Within HSE, In incorporated on the Hf sublattice next to Sc incorporated on the Hf sublattice (In_Hf–Sc_Hf) in monoclinic hafnium oxide (charge -1, spin 1/2, about C1 symmetry, nucleus: Sc with 7 O at 2.09 to 2.26 Å, part of the defect, 2.1 Å from the atom with the most spin) (remark: a lower, rearranged state exists) is found to have a spin-up minus spin-down electron count in the atom's Voronoi cell of -0.014 electrons, a s-orbital spin population in the atom's PAW sphere of -0.002 electrons, a p-orbital spin population in the atom's PAW sphere of -0.003 electrons and a d-orbital spin population in the atom's PAW sphere of -0.014 electrons.

Within r²SCAN on HSE06 geometries, Ga incorporated on the Si sublattice next to an O interstitial (Ga_Si–O_i) in 4H-silicon carbide (4H polytype, charge 0, spin 1/2, on the quasi-cubic site of Si, about Cs symmetry, nucleus: Si with 1 O at 1.65 Å and 3 C at 1.84 to 1.85 Å, 2.63 Å from the atom with the most spin) is found to have a spin-up minus spin-down electron count in the atom's Voronoi cell of 0.015 electrons.